Q: What does LAK on r2SCAN geometries give for an O atom (neighbours Ga at 1.83 Å (which has 4 O), Ga at 1.92 Å (4 O), In at 2.28 Å (4 O); 2.8 Å from the defect) at an O vacancy (charge 0; the missing O was bonded to 2 In and 2 Ga; nearest metals In at 1.6 Å, Ga at 2.0 Å, Ga at 2.4 Å, In at 2.6 Å and Zn at 2.9 Å) in a-InGaZnO₄ (remark: such values missed their lab check; a learned potential made the glass)?
A: The ¹⁷O quadrupolar coupling constant C_Q is 4.29 MHz and the η_Q is 0.55.